| formula | space group | case | functional | remark | result |
|---|---|---|---|---|---|
| trigonal In₂Te (indium telluride) | P3̄m1 | (0001) surface plane, 11.0 Å film | GGA-PBEsol | - | surface energy σ 0.39 J m-2 |
| 3R-molybdenum(IV) sulfide | R3m | arsenic incorporated on the sulfur sublattice (site 1 of 2), 3.12% As | GFN1-xTB (tight binding) | doubtful: it relaxed to a cell whose proportions differ from the given one's by over 8% | calculated maximum gap around the Fermi energy 1.022 eV; calculated occupied-unoccupied gap 0.000 eV |
| orthorhombic ordered In₀.₆₂₅Al₀.₃₇₅Sb | Amm2 | - | B3PW91 | - | calculated maximum gap around the Fermi energy 1.171 eV; calculated occupied-unoccupied gap 1.171 eV |
| Hf3TiO8 | Pm | Zr substituting for Hf (site 3 of 3), 1 in 12 | HSE | - | calculated maximum gap around the Fermi energy 3.943 eV; calculated occupied-unoccupied gap 3.943 eV |
| rhombohedral FrPbF₃ (francium lead fluoride) | R3c | indium incorporated on the lead sublattice, 1 in 6 | optPBE-vdW | doubtful | net μ_spin per cell 1 Bohr magnetons; largest single-site spin moment (m_max) 0.404 Bohr magnetons |
| β-tellurium(I) iodide | C2/m | antimony incorporated on the tellurium sublattice (5-fold site), 1 in 12 | rVV10 | - | net μ_spin per cell 0.999 Bohr magnetons; largest single-site spin moment (m_max) 0.247 Bohr magnetons |
| trigonal titanium disilicide | P3₂12 | lead incorporated on the silicon sublattice, 1 in 18 | HSE | - | substitution energy 2.49 eV |
| Sc4Rh7Ge6 | Im-3m | Nb substituting for Sc, 1 in 8 | r2SCAN+D3(BJ)+SOC | - | substitution energy 1.92 eV |